the reaction MoCl4(g) + 4/3 NH3(g) → Mo(s) + 2/3 N2(g) + 4 HCl(g) by ωB97M(2) with measured sublimation enthalpies (remark: the same calculation in ωB97M-V missed its lab check) → reaction enthalpy at 298 K 0.32 eV
the reaction Ru(CH2CHCH2)2(cod)(g) + 14 O2(g) → Ru(s) + 14 CO2(g) + 11 H2(g), cod: 1,5-cyclooctadiene by ωB97M-V with measured sublimation enthalpies (remark: this method missed its lab check) → reaction enthalpy at 298 K -58.10 eV